crystal  symmetry  case  theory  result
orthorhombic tellurium(II) chloride  Pnn2  -  r²SCAN+D4  Cl EFG Vzz 23.55 10²¹ V/m²; ηQ(Cl) 0.59; ³⁵Cl nuclear quadrupole resonance frequency 24.57 MHz; CQ(³⁵Cl) 46.52 MHz
hexagonal ICl2F  P6122  -  r2SCAN meta-GGA  Cl EFG Vzz 33.84 10²¹ V/m²; ηQ(Cl) 0.22; ³⁵Cl nuclear quadrupole resonance frequency 33.69 MHz; CQ(³⁵Cl) 66.86 MHz
monoclinic chlorine nitrate  P21/m  -  r2SCAN meta-GGA  Cl EFG Vzz 60.22 10²¹ V/m²; ηQ(Cl) 0.05; ³⁵Cl nuclear quadrupole resonance frequency 59.50 MHz; CQ(³⁵Cl) 118.96 MHz
rhombohedral CICl3  R3m  -  r2SCAN meta-GGA  Cl EFG Vzz 40.64 10²¹ V/m²; ηQ(Cl) 0.02; ³⁵Cl nuclear quadrupole resonance frequency 40.15 MHz; CQ(³⁵Cl) 80.29 MHz
monoclinic iodine(I) chloride  P21/c  -  r2SCAN meta-GGA  Cl EFG Vzz 34.60 10²¹ V/m²; ηQ(Cl) 0.06; ³⁵Cl nuclear quadrupole resonance frequency 34.19 MHz; CQ(³⁵Cl) 68.34 MHz
(NO2)ClF4  C2/m  -  r²SCAN+D4  Cl EFG Vzz -75.98 10²¹ V/m²; ηQ(Cl) 0.00; ³⁵Cl nuclear quadrupole resonance frequency 75.05 MHz; CQ(³⁵Cl) 150.10 MHz
orthorhombic Ag3IBr3Cl  Aem2  -  r²SCAN+rVV10  Cl EFG Vzz 38.89 10²¹ V/m²; ηQ(Cl) 0.04; ³⁵Cl nuclear quadrupole resonance frequency 38.43 MHz; CQ(³⁵Cl) 76.83 MHz
monoclinic Ag4IBr4Cl  Cm  -  r²SCAN+rVV10  Cl EFG Vzz 34.62 10²¹ V/m²; ηQ(Cl) 0.15; ³⁵Cl nuclear quadrupole resonance frequency 34.33 MHz; CQ(³⁵Cl) 68.39 MHz
monoclinic selenium(I) chloride  P2/c  -  r²SCAN+D4  Cl EFG Vzz 34.57 10²¹ V/m²; ηQ(Cl) 0.12; ³⁵Cl nuclear quadrupole resonance frequency 34.23 MHz; CQ(³⁵Cl) 68.29 MHz
vacancy-ordered double perovskite Rb2PdCl6  Fm-3m  -  r²SCAN+rVV10  Cl EFG Vzz 26.88 10²¹ V/m²; ηQ(Cl) 0.00; ³⁵Cl nuclear quadrupole resonance frequency 26.55 MHz; CQ(³⁵Cl) 53.09 MHz
ThCl2  P-3m1  element: Cl  r2SCAN meta-GGA  Cl EFG Vzz 1.43 10²¹ V/m²; ηQ(Cl) 0.00; CQ(³⁵Cl) 2.82 MHz; ³⁵Cl nuclear quadrupole resonance frequency 1.41 MHz